Computed values

crystal  space group  system  theory  remark  result
bare TiN (100) substrate  -  O atom (in OH; bonded to H, and to Ti of the surface) of the adsorbed product of the step H2O → OH* + H* (H2O dissociates at a bond to H), surface coverage 0.86 nm⁻²  RPBE ΔSCF on r2SCAN+rVV10 geometries  not checked against measurements; the product may have lower forms  work-function-corrected O 1s binding energy shift vs. O with 2 bonded H neighbours in H$_{2}$O vapour (Φ of the adsorbate-free surface added) -6.64 eV
*N$_{2}$H$_{4}$ → *NH$_{2}$NH + *H on (CH$_{3}$)$_{3}$CN*-precovered Mo(110), 2.9 (CH$_{3}$)$_{3}$CN* nm⁻²  -  simulation cell of 1.75 nm² in the surface plane  rev-vdW-DF2  -  r(N···H) of the scissile bond in the transition structure 1.40 angstrom; TS imaginary mode frequency with a frozen slab (absolute value) 1338 1/cm; net Bader charge of the adsorbate at the transition state -0.40 e; change in forward activation energy on including zero-point energy -0.22 eV
bare Ru(10$\bar{1}$0) substrate  -  ordered monolayer of the thiol C8H18S (R-SH → RS* + ½ H2, R = octyl), areal density 3.49 nm⁻², 2-molecule supercell  rev-vdW-DF2  this kind of calculation missed its lab check  z$_{max}$(molecules) − z$_{max}$(uncoated surface), excluding H atoms 8.1 angstrom
supported cluster of 6 indium atoms on bare β-Mo$_{2}$N(001)  -  lowest-energy structure found, unreacted with the surface  RPBE  the same calculation in r2SCAN+rVV10 missed its lab check; a larger cell may hold a lower, longer shape  E$_{b}$ = [n E$_{adatom}$/slab − E$_{cluster}$/slab − (n − 1) E$_{slab}$]/n 0.12 eV; single-atom removal energy, referenced to an isolated adatom on the surface 0.12 eV; E$_{b}$/n relative to isolated gas-phase atoms (positive = bound) 2.30 eV; energy to split into supported clusters of 4 and 2 atoms 0.24 eV; energy to split into supported clusters of 3 and 3 atoms 0.14 eV
Ge(100)-(2×1) with one Cl on each dimer atom and adsorbed WCl$_{5}$  -  molecularly adsorbed at 0.78 per nm²  HSE06-D3//r2SCAN+rVV10  not checked against measurements  E$_{ads}$ (negative for stable adsorption) -0.53 eV
ordered Hf$_{0.5}$Zr$_{0.5}$O$_{2}$  Pc  pair made of a vacancy on the oxygen sublattice and a nitrogen dopant on an oxygen site (VO–NO), polar orthorhombic phase, Hf and Zr in alternate (001) planes, charge 0, spin 1/2, on the O site with 1 Hf and 2 Zr at a mean 2.11 Å and the O site with 2 Hf and 2 Zr at a mean 2.19 Å, about C1 symmetry, nucleus: Hf with 6 O at 2.06 to 2.27 Å and 1 N at 2.15 Å, 6.39 Å from the atom with the most spin  HSE06 hybrid DFT  the isotropic part lacks core polarization  A$_{iso}$(¹⁷⁷Hf) 25.1 MHz; ¹⁷⁷Hf anisotropic hyperfine parameter b (A∥ = a + 2b) 0.89 MHz
B4 ZnO  -  pair made of a vacancy on the zinc sublattice and an aluminum dopant on a zinc site (VZn–AlZn), charge -1, C1 symmetry, local vibrational mode: the 2nd highest of 7 found about its light atoms, mainly a stretch of O-Al  r2SCAN meta-GGA  the defect has a further local mode, which wasn't calculated  mode kinetic energy fraction on O at 1.79 Å from the defect's Al 0.43; proportion of the vibrational mode's kinetic energy localised on the aluminum of the defect 0.36; fractional contribution to the mode's kinetic energy from the larger contributor of 2 oxygen atoms 1.80 Å from the defect's aluminum 0.07; fraction of the mode's kinetic energy on an O atom 1.80 Å from the defect's Al (smaller fraction of 2 such atoms) 0.04; inclination to the c axis of the motion of the aluminum atom in the defect 57 °
WO$_{3}$ glass  -  reaction W-O + H2O → W-OH + H-O of one molecule with one W-O bond, at a typical W–O–W linkage of 121°, breaking bond 1.94 Å, target W bonded to 6 O, leaving O to 2 W  transition-state theory on r2SCAN+rVV10  not checked against measurements; a learned potential made the glass; other bonds change too; its cells are open ones, with large voids; the highest of 2 saddles; includes the molecule's move from another atom, where it may react more easily; rough, as the saddle's unstable mode wasn't resolved; a higher saddle may lie on the way; no tunnelling or back reaction  decadic logarithm of the kinetic prefactor in s⁻¹ with the zero-point vibrational term at 25 °C 12.1; decadic logarithm of the kinetic prefactor in s⁻¹ with the zero-point vibrational term at 400 °C 11.9; decadic logarithm of the kinetic prefactor in s⁻¹ with the zero-point vibrational term at 900 °C 11.8
HfSiO$_{4}$  I4$_{1}$/amd  scandium dopant on a hafnium site (ScHf), charge +1, spin 1, about C1 symmetry, nucleus: O with 1 Si at 1.65 Å and 2 Hf at 2.18 to 2.28 Å, 4.39 Å from the atom with the most spin  HSE06 hybrid DFT  a lower, rearranged state exists  N$_{p}$↑ − N$_{p}$↓ in the atom's PAW sphere 0.207 electrons
the reaction CH3CH2OH* → CH2CH2OH* + H* on Rh(111) precovered with 1.9 (EtCp) per nm²  -  1.57 nm² cell  rev-vdW-DF2  -  r(C···H) of the scissile bond in the transition structure 1.49 angstrom; TS imaginary mode frequency with a frozen slab (absolute value) 915 1/cm; net Bader charge of the adsorbate at the transition state -0.07 e; change in forward activation energy on including zero-point energy -0.15 eV
gaseous GeCl3(OSiMe3)  -  name: trichloro(trimethylsiloxy)germane  binary-encounter-Bethe (BEB) theory on Hartree-Fock orbitals with an ωB97M-V threshold  this method missed its lab check  maximum total electron-impact ionization cross section 24.0 Å²
hydroxylated anatase TiO$_{2}$(001) surface (4.7 terminal OH/nm²)  -  O atom (in C2H5O; bonded to C, and to Ti of the surface; accepting an H bond from O) of the adsorbed product of the step OH* + EtOH → OEt* + H2O, surface coverage 0.78 nm⁻²  HSE06 ΔSCF on r2SCAN+rVV10 geometries  the real surface's full reconstruction is left out; the product may have lower forms  O 1s binding energy (referenced to the vacuum level of the adsorbate-free surface, calibrated to one measured line) 536.82 eV; oxygen 1s core-electron binding energy shift (ΔCEBE) from the same level in the substrate 1.06 eV